Calculated properties

With LC-ωPBE-D3(BJ)/SMD//B3LYP-D4, we obtain for aqueous Ge-Si scission with the HF/H$_{3}$O⁺ pair as the etchant (GeH(SiH$_{3}$)(OH)-SiH$_{3}$ cluster for SiGe) (adduct-free direct pathway, 1 M etchant as a preformed complex, 3 added explicit waters) (remark: this method missed its lab check) a reactant-complex free energy at 25 °C, referenced to the free reactants of 8.7 kJ/mol, a G(TS) − G(separated reactants) for Ge–F bond making, Ge–Si bond breaking and 3 H transfers at 25 °C of 164.2 kJ/mol and a G$_{rel}$ of the product complex (25 °C, reference: infinitely separated reactants) of -3.1 kJ/mol. With r²SCAN-D4/SMD//B3LYP-D4, we obtain for the aqueous reaction SnF$_{3}$-OSi(OH)$_{3}$ + H$_{3}$PO$_{4}$ (Sn–O cleavage, Sn silicate cluster model) (3 additional explicit water molecules, 1 M etchant, pathway in which the metal first binds the incoming group) (remark: this method missed its lab check; includes the metal's uptake of water; the metal may hold too few waters; forms with a further bridge, which can be much lower, were left out) a reactant-complex free energy at 25 °C, referenced to the free reactants of -133.5 kJ/mol, a G$_{rel}$ of the 1st TS (forming Sn–O bond, 25 °C, zero at separated reactants) of -77.6 kJ/mol, a relative Gibbs energy of intermediate 1 (bond intact, new group other than H2O on the metal center, 25 °C, separated reactants = 0) of -144.5 kJ/mol, a relative free energy of the bond-intact second intermediate bearing a new non-aqua ligand on the metal (25 °C, sum of isolated reactants set to zero) of -122.3 kJ/mol, a Gibbs free energy of TS3 (Sn-O bond cleavage) relative to the separated reactants at 25 °C of -86.1 kJ/mol and a G$_{rel}$ of the product complex (25 °C, reference: infinitely separated reactants) of -134.1 kJ/mol. Calculations on the rupture of the Si–Br bond of the post-halogen-etch silicon model cluster Si(SiH$_{3}$)$_{3}$–Br by HF(aq) (extra explicit waters: 4, etchant: 1 M, mechanism: associative) with ωB97M-V/C-PCM//B3LYP-D4 (remark: this method missed its lab check) yield a reactant-complex free energy at 25 °C, referenced to the free reactants of 32.9 kJ/mol, a ΔG(INT) vs. separated reactants (adduct, 25 °C) of 1.4 kJ/mol and a G$_{rel}$ of the product complex (25 °C, reference: infinitely separated reactants) of -15.5 kJ/mol. Calculations on aqueous Si-C bond breaking with water as the reactant (SiF$_{3}$-CH$_{2}$Si(OH)$_{3}$ cluster for SiC or SiCO) (model with 3 extra explicit waters, reacting associatively in pure water) with ωB97M-V/SMD//B3LYP-D4 (remark: this method missed its lab check) yield a reactant-complex free energy at 25 °C, referenced to the free reactants of 8.1 kJ/mol, a ΔG(INT) vs. separated reactants (adduct, 25 °C) of 20.6 kJ/mol, a ΔG(25 °C) for separated reactants → TS2 (2 H transfers accompanying Si–C cleavage) of 154.6 kJ/mol and a G$_{rel}$ of the product complex (25 °C, reference: infinitely separated reactants) of -69.1 kJ/mol. With ωB97M-V/C-PCM//B3LYP-D4, we obtain for the aqueous cleavage of the Si-P bond of Si(OH)3-PH2 (a cluster model of phosphorus-doped silicon) by HF (extra explicit waters: 3, etchant: 1 M, mechanism: associative) (remark: this method missed its lab check) a reactant-complex free energy at 25 °C, referenced to the free reactants of 20.8 kJ/mol, a free energy of TS1 with respect to the isolated reactants at 25 °C (Si–F formation with 2 H transfers) of 70.7 kJ/mol, a ΔG(INT) vs. separated reactants (adduct, 25 °C) of 40.5 kJ/mol, a ΔG$_{TS2}$ (Si-P breaking + H transfer, T = 25 °C, relative to the free reactants) of 56.1 kJ/mol and a G$_{rel}$ of the product complex (25 °C, reference: infinitely separated reactants) of -90.0 kJ/mol. With ωB97M-V/SMD//B3LYP-D4, we obtain for aqueous Ge-Si scission with OH⁻ as the etching species (Ge(OH)F$_{2}$-SiH$_{3}$ cluster for SiGe) (extra explicit waters: 3, etchant: 1 M, mechanism: associative) (remark: this method missed its lab check) a reactant-complex free energy at 25 °C, referenced to the free reactants of -8.4 kJ/mol, a Gibbs energy of activation for TS1 measured from the separated reactants (Ge-O formation and H transfer, 25 °C) of 11.8 kJ/mol, a ΔG(INT) vs. separated reactants (adduct, 25 °C) of -55.2 kJ/mol, a ΔG$_{TS2}$ (Ge-Si breaking + H transfer, T = 25 °C, relative to the free reactants) of 96.2 kJ/mol and a G$_{rel}$ of the product complex (25 °C, reference: infinitely separated reactants) of -87.0 kJ/mol. With ωB97M-V/SMD//B3LYP-D4, we obtain for HCl-mediated In–P bond scission in the InP model cluster In(OH)$_{2}$(H$_{2}$O)-PH$_{2}$ in water (pathway with the new ligand coordinating to the metal first, 3 additional explicit waters, preformed etchant complex at 1 mol/L) (remark: this method missed its lab check; includes the metal's uptake of water; the metal may hold too few waters) a reactant-complex free energy at 25 °C, referenced to the free reactants of -57.0 kJ/mol and a Gibbs energy at 25 °C of transition state 1 (In–Cl formation with In–O scission) with respect to the infinitely separated reactants of -44.6 kJ/mol. With r²SCAN-D4/SMD//B3LYP-D4, we obtain for the aqueous cleavage of the Si-O bond of SiF3-OSi(OH)3 (a cluster model of SiO2) by OH⁻ (6 further explicit waters, etchant at 1 mol/L, associative path) (remark: this method missed its lab check) a reactant-complex free energy at 25 °C, referenced to the free reactants of -31.5 kJ/mol, a G$_{rel}$ of the 1st TS (forming Si–O bond, 25 °C, zero at separated reactants) of -29.1 kJ/mol, a ΔG of the first intermediate (adduct) vs. separated reactants at 25 °C of -44.3 kJ/mol, a ΔG‡ of TS2 (2 H transfers) measured from the separated reactants at 25 °C of -46.5 kJ/mol, a ΔG of the second intermediate vs. separated reactants (adduct, 25 °C) of -88.0 kJ/mol and a ΔG‡ for Si-O bond formation via TS3 measured from the separated reactants at 25 °C of -55.5 kJ/mol. With ωB97M-V/SMD//B3LYP-D4, we obtain for the wet-etch step in which aqueous F⁻ breaks the Al-N bond of the AlN cluster model AlCl2(H2O)-NHAl(OH)2(H2O) (with 3 extra explicit water molecules and 1 M etchant, route where the new group first attaches to the metal) (remark: this method missed its lab check; includes the metal's uptake of water; the metal may hold too few waters; forms with a further bridge, which can be much lower, were left out) a reactant-complex free energy at 25 °C, referenced to the free reactants of -23.1 kJ/mol, a free energy of TS1 with respect to the isolated reactants at 25 °C (Al–F formation with 2 H transfers) of 14.3 kJ/mol, a Gibbs free energy of the intermediate (bond intact, new non-water ligand on the metal) relative to the separated reactants at 25 °C of -48.9 kJ/mol, a Gibbs free energy of TS2 (Al–N bond cleavage) relative to the separated reactants at 25 °C of 9.1 kJ/mol and a G$_{rel}$ of the product complex (25 °C, reference: infinitely separated reactants) of -72.4 kJ/mol. With PBE0-D3(BJ)/SMD//B3LYP-D4, we obtain for the aqueous cleavage of the Si-Si bond of Si(SiH3)2F-SiH3 (a cluster model of silicon) by HF2⁻ with NH4⁺ (3 further explicit waters, etchant at 1 mol/L, its parts already together, associative path) (remark: this method missed its lab check) a reactant-complex free energy at 25 °C, referenced to the free reactants of 19.4 kJ/mol, a ΔG(INT) vs. separated reactants (adduct, 25 °C) of 24.8 kJ/mol, a G$_{rel}$ of TS2 (Si–Si scission + 2 H transfers, 25 °C, zero at isolated reactants) of 94.1 kJ/mol and a G$_{rel}$ of the product complex (25 °C, reference: infinitely separated reactants) of -63.8 kJ/mol. Calculations on Si–O bond cleavage by aqueous F⁻ in the low-k organosilicate cluster model Si(CH$_{3}$)(OH)$_{2}$-OSiH$_{3}$ (1 additional explicit water molecule(s), etchant 1 mol/L, associative pathway) with ωB97M-V/SMD//B3LYP-D4 (remark: this method missed its lab check; with so few waters the separated reactants lie too high, so the etchant seems too reactive) yield a reactant-complex free energy at 25 °C, referenced to the free reactants of -15.6 kJ/mol, a G$_{rel}$ of the 1st TS (forming Si–F bond, 25 °C, zero at separated reactants) of 10.9 kJ/mol, a ΔG(INT) vs. separated reactants (adduct, 25 °C) of 1.8 kJ/mol, a Gibbs free energy of TS2 (Si–O bond cleavage) relative to the separated reactants at 25 °C of 23.9 kJ/mol and a G$_{rel}$ of the product complex (25 °C, reference: infinitely separated reactants) of -0.6 kJ/mol. Calculations on aqueous Ge-Si scission with the HF/H$_{3}$O⁺ pair as the etchant (Ge(SiH$_{3}$)$_{2}$(OH)-SiH$_{3}$ cluster for SiGe) (adduct-free direct pathway, 1 M etchant as a preformed complex, 3 added explicit waters) with PBE0-D3(BJ)/SMD//B3LYP-D4 (remark: this method missed its lab check) yield a reactant-complex free energy at 25 °C, referenced to the free reactants of 5.7 kJ/mol, a G(TS) − G(separated reactants) for Ge–F bond making, Ge–Si bond breaking and 2 H transfers at 25 °C of 163.5 kJ/mol and a G$_{rel}$ of the product complex (25 °C, reference: infinitely separated reactants) of 5.6 kJ/mol. With ωB97M-V/SMD//B3LYP-D4, we obtain for the aqueous cleavage of the Zr-N bond of ZrF3-NH2 (a cluster model of the oxidised surface of a nitride of Zr) by OH⁻ (3 further explicit waters, etchant at 1 mol/L, hydrolysis) (remark: this method missed its lab check; includes the metal's uptake of water; the metal may hold too few waters) a reactant-complex free energy at 25 °C, referenced to the free reactants of -191.0 kJ/mol, a relative Gibbs free energy of the Zr–N cleavage TS at 25 °C (separated reactants = 0) of -143.3 kJ/mol and a G$_{rel}$ of the product complex (25 °C, reference: infinitely separated reactants) of -180.1 kJ/mol. With r²SCAN-D4/SMD//B3LYP-D4, we obtain for the NH$_{3}$-aided attack of water that breaks the Ge–Ge bond of the Ge cluster model GeH(GeH$_{3}$)(OH)-GeH$_{3}$ in the aqueous phase (extra explicit waters: 3, etchant: 1 M, mechanism: associative) (remark: this method missed its lab check) a reactant-complex free energy at 25 °C, referenced to the free reactants of 16.5 kJ/mol, a ΔG of the first intermediate (adduct) vs. separated reactants at 25 °C of 50.2 kJ/mol, a ΔG(TS2, Ge–Ge cleavage) vs. separated reactants at 25 °C of 97.9 kJ/mol, a ΔG(separated reactants → Int2) at 25 °C, with the bond cleaved and a new substituent on the central atom of 78.2 kJ/mol, a relative Gibbs energy of the third transition state (hydrogen transfer, 25 °C, separated reactants = 0) of 91.5 kJ/mol and a G$_{rel}$ of the product complex (25 °C, reference: infinitely separated reactants) of 14.5 kJ/mol. Calculations on the wet-etch reaction in which aqueous NH$_{2}$O⁻ breaks the Si-Si bond of silicon modeled as a Si(SiH$_{3}$)$_{3}$-SiH$_{3}$ cluster (extra explicit waters: 3, etchant: 1 M, mechanism: associative) with LC-ωPBE-D3(BJ)/SMD//B3LYP-D4 (remark: this method missed its lab check) yield a reactant-complex free energy at 25 °C, referenced to the free reactants of 30.1 kJ/mol, a G$_{rel}$ of the 1st TS (forming Si–O bond, 25 °C, zero at separated reactants) of 41.6 kJ/mol, a ΔG of the first intermediate (adduct) vs. separated reactants at 25 °C of 29.7 kJ/mol, a ΔG(TS2, Si–Si cleavage) vs. separated reactants at 25 °C of 101.1 kJ/mol, a ΔG(separated reactants → Int2) at 25 °C, with the bond cleaved and a new substituent on the central atom of 78.1 kJ/mol and a relative Gibbs energy of the third transition state (hydrogen transfer, 25 °C, separated reactants = 0) of 107.2 kJ/mol. Calculations on the aqueous cleavage of the Ge-O bond of Ge(OH)F2-OSiH3 (a cluster model of SiGe's oxide) by H2O2 (keeping its O-O bond) (3 further explicit waters, etchant at 1 mol/L, associative path) with r²SCAN-D4/SMD//B3LYP-D4 (remark: this method missed its lab check) yield a reactant-complex free energy at 25 °C, referenced to the free reactants of 15.7 kJ/mol, a ΔG of the first intermediate (adduct) vs. separated reactants at 25 °C of -1.7 kJ/mol, a ΔG of the second intermediate vs. separated reactants (adduct, 25 °C) of -6.5 kJ/mol, a ΔG‡ for Ge-O bond formation via TS3 measured from the separated reactants at 25 °C of 12.7 kJ/mol, a ΔG(INT3, adduct) vs. separated reactants at 25 °C of -4.7 kJ/mol and a fourth transition-state free energy with respect to infinitely separated reactants (hydrogen transfer, 25 °C) of 4.2 kJ/mol.